1. Mn$_{3}$Ni$_{5}$Pt$_{2}$ in #47: r2SCAN meta-GGA volume 13 Å³ per atom
2. LaY4Au5 in P4/mmm: DFT (PBEsol) volume 23 Å³ per atom
3. CrO$_{4}$U in #14: PBEsol+SOC net moment 0.6 μB per atom
4. Ge$_{4}$Ir$_{5}$Sr$_{2}$ in #69, Vac$_\text{Sr}$ (q = 0), 33-atom supercell, referenced to the pure elements: PET-OMat-S (machine-learned potential) defect formation energy 3.2 eV
5. C$_{2}$CoCr$_{4}$Ir$_{3}$ in #8: DFT (PBEsol) energy of formation -0.1 eV per atom
6. CaO$_{6}$Sr$_{5}$ in #12: rigid-ion Morse (force field) shear modulus (Hill average) 44.45 GPa, Young's modulus (Hill average) 112.8 GPa, Poisson's ratio (Hill average) 0.268, longitudinal speed of sound in a polycrystal 5.386 km/s, transverse speed of sound in a polycrystal 3.031 km/s, elastic Debye temperature 395.0 K
7. Sb$_{2}$Ti$_{8}$Zn (001) in #12, slab thickness = 19.1 Å: DFT (PBEsol) surface energy 1.6 J/m²
8. Ge$_{2}$Si in #4, Li$_\text{i}$ (q = 0), 24-atom simulation cell: r2SCAN meta-GGA largest shift of a host atom 0.799 Å
9. Sc2PtPdGa4 in Amm2, (010) surface, 8.4 Å film: PBEsol+DMFT largest lasting moment of a d shell in the paramagnet 0.020 μB, largest instantaneous moment of a d shell 0.761 μB, mass enhancement of the quasiparticles 1.002
10. NaSSeY (11$\bar{2}$0) in #160, slab thickness = 4.0 Å: HSE06 hybrid DFT mean distance to the nearest neighbour 2.639 Å, distance between the film's outermost nuclei 2.481 Å, shortest distance between two atoms 2.553 Å
11. Cl$_{2}$MoO$_{2}$, 2D form: r2SCAN meta-GGA lattice constant a 3.953 Å, lattice constant b 7.766 Å, height between the outermost atoms 4.466 Å
12. MgSc4PtCu2 in R-3m: r2SCAN+D3(BJ)-ATM density of states within about 0.2 eV of the Fermi level 0.707 states/eV per atom
13. Ge$_{4}$HfSc (110) in #38, slab thickness = 8.0 Å: DFT (PBEsol) surface energy 1.4 J/m²
14. BiTe$_{4}$Tl$_{5}$ (110) in #12, slab thickness = 8.8 Å: HSE06 hybrid DFT ionization potential 4.8 eV
15. C$_{7}$Hf$_{3}$Nb$_{3}$Ta in #8, Vac$_\text{C}$ (q = 0) (site 7 of 7), 42-atom supercell, referenced to the pure elements: HSE06 hybrid DFT (remark: doubtful: it includes the strain energy of another functional's geometry) defect formation energy -0.2 eV
16. AuPt$_{8}$ in #139, Ga$_\text{Pt}$ (next to 1 Au and 11 Pt), substituted fraction x = 1/24: r2SCAN meta-GGA density of states within about 0.4 eV of the Fermi level 1.239 states/eV per atom
17. BaSr3O8 in Immm: HSE06 hybrid DFT (remark: doubtful: the cell and its end members may not have kept one structure) energy of mixing from BaO2 and SrO2 in the I4/mmm structure 15.70 meV/atom
18. Li2TeF6 in P-31m, (10-11) surface, 9.6 Å film: TASK electron affinity 2.0 eV
19. NbWAl6 in C2/m, (010) surface, 7.7 Å film: PET-OMat-S (machine-learned potential) surface energy 1.8 J/m²
20. Al$_{8}$Nb in #160, well-separated dopants: HSE06 hybrid DFT density of states within about 0.4 eV of the Fermi level 0.303 states/eV per atom
21. CaSc4Ga5 in P4/mmm: HSE06 hybrid DFT (remark: doubtful: it includes the strain energy of another functional's geometry) energy of formation -0.6 eV per atom
22. Fe$_{5}$Ga$_{7}$Zr in #8: r2SCAN meta-GGA lattice constant a 9.915 Å, lattice constant b 8.557 Å, lattice constant c 5.031 Å
23. Li$_{2}$O$_{3}$Re in #167, Cr$_\text{Re}$, substituted fraction x = 1/8: r2SCAN+rVV10 density of states within about 0.4 eV of the Fermi level 0.167 states/eV per atom, spin polarisation near the Fermi level 72.92 %, net spin moment of the cell 22.98 μB, largest spin moment on one atom 2.682 μB
24. ScSiTi (001) in #129, slab thickness = 21.5 Å: optPBE-vdW density of states within about 0.2 eV of the Fermi level 0.840 states/eV per atom
25. AgAu$_{3}$Sn in #15, Au$_\text{Sn}$ (q = 0), 30-atom simulation cell: DFT-LDA density of states within about 0.4 eV of the Fermi level 0.295 states/eV per atom
26. YFePd6 in P4/mmm, neutral Y vacancy, 32-atom cell: r2SCAN+rVV10 density of states within about 0.4 eV of the Fermi level 0.727 states/eV per atom, spin polarisation near the Fermi level -25.59 %, net spin moment of the cell 18.64 μB, largest spin moment on one atom 3.638 μB
27. CdMg$_{2}$S$_{2}$Se (100) in #36, slab thickness = 6.2 Å: HISS ionization potential 7.1 eV
28. Au$_{2}$SbSr$_{2}$ in #71: r2SCAN meta-GGA energy of formation -0.9 eV per atom
29. Al$_{3}$B$_{5}$N$_{5}$P$_{3}$ in #8: DFT-LDA (remark: doubtful: it includes the strain energy of another functional's geometry) energy of formation -0.7 eV per atom
30. half-Heusler DyPtSb: r2SCAN meta-GGA net moment 1.6 μB per atom
31. Ag$_{2}$CdS$_{2}$Se$_{2}$Si in #1: HSE06 hybrid DFT hole mass (harmonic mean over directions) 1.001 m_e
32. Mg2ZnSSe2 in Cmc21, (100) surface, 18.5 Å film: HISS+SOC theoretical smallest direct gap 3.968 eV